V3Al [Pm-3n] by r²SCAN → magnetic moment 0.00 μB/atom
SiBCNH3Cl5 [P21/m] by r²SCAN → magnetic moment 0.00 μB/atom
tetracalcium trialuminate [I-43m, no. 217] by r²SCAN → magnetic moment 0.00 μB/atom
Zn3MnSe4 [P-43m, no. 215] by r²SCAN → magnetic moment 0.00 μB/atom
La12Co6Al [Im-3] by r²SCAN (remark: the magnetic order is undecided) → magnetic moment 0.04 μB/atom
cubic potassium calcium chloride by r2SCAN+rVV10 → magnetic moment 0.00 μB/atom
LaRu2Ge2 [I4/mmm] by r²SCAN → magnetic moment 0.00 μB/atom
MnTi2O5 [Cmcm] by r2SCAN+U → magnetic moment 0.00 μB/atom
BaCaVO(PO4)2 [P21/c] by r2SCAN+U (remark: the magnetic order is undecided) → magnetic moment 0.07 μB/atom
Ti5Sn3 [P63/mcm, no. 193] by r²SCAN → magnetic moment 0.00 μB/atom
alpha-tin monosulfide by r2SCAN+rVV10 → magnetic moment 0.00 μB/atom
Zn4MnSe5 [Cm, no. 8] by r²SCAN → magnetic moment 0.00 μB/atom
parawollastonite (calcium metasilicate) by r²SCAN → magnetic moment 0.00 μB/atom
Y2OS2 [C2/m, no. 12] by r²SCAN → magnetic moment 0.00 μB/atom
Zr2Mo3Co [P63/mmc] by r²SCAN → magnetic moment 0.00 μB/atom
tribarium silicate [I4/mcm, no. 140] by HSE06 → magnetic moment 0.00 μB/atom
Ba2Ca2Sb2O [I4/mmm] by r2SCAN+rVV10 → magnetic moment 0.00 μB/atom
cubic RbSrCl3 by r2SCAN+rVV10 → magnetic moment 0.00 μB/atom
indium bismuthide [Fm-3m, no. 225] by r2SCAN+rVV10 → magnetic moment 0.00 μB/atom
β-magnesium molybdate by r2SCAN+U → magnetic moment 0.00 μB/atom
V2CP MAX phase [P63/mmc, no. 194] by r²SCAN → magnetic moment 0.00 μB/atom
Y2Cu2O5 [Pna21] by r2SCAN+U (remark: the magnetic order is undecided) → magnetic moment 0.00 μB/atom
MoBe3 [R-3m, no. 166] by r²SCAN → magnetic moment 0.00 μB/atom
Li5Fe3Ti2O10 [P1] by r²SCAN → magnetic moment 0.00 μB/atom
Mn3Ga2O8 [C2/m] by r²SCAN → magnetic moment 0.00 μB/atom
Li3Cu13 [Amm2, no. 38] by r²SCAN → magnetic moment 0.00 μB/atom
C15 ThIr2 by r²SCAN → magnetic moment 0.00 μB/atom
ZrPt2Cu [P4/mmm, no. 123] by r²SCAN → magnetic moment 0.00 μB/atom
CsK2Au7 [Amm2, no. 38] by r²SCAN → magnetic moment 0.00 μB/atom
Ru3Si [P4/mmm, no. 123] by r²SCAN → magnetic moment 0.00 μB/atom
iron orthotitanate [C2/c, no. 15] by r2SCAN+U → magnetic moment 0.00 μB/atom; vs measured: Fe2TiO4 (spinel, Fd-3m): saturation moment per atom = 0.0514 μB
Pt2Bi3Sb [P21, no. 4] by optB86b-vdW → magnetic moment 0.00 μB/atom